[transition-state theory on optB88-vdW//r2SCAN+rVV10 (no better than guessing on published processes)] pair of bare Cu(111) and, as its reference, amorphous SiO2 with 4.1 OH/nm², initial uptake of tetrakis(tert-butoxo)hafnium after the inhibitor bis(dimethylamino)dimethylsilane (100 Pa; a full layer wherever it stays), precursor gas at 10 Pa (remark: r2SCAN+rVV10 missed its lab check on sticking probabilities; first steps on ideal surfaces, not a film's selectivity; one patch of a glass that a learned potential made; the slab has a lower form; this approach missed its lab check on selectivity; uptake on SiO2 may be too high): log10 of the uptake rate ratio of Cu(111) to SiO2 at 150 °C = 13.2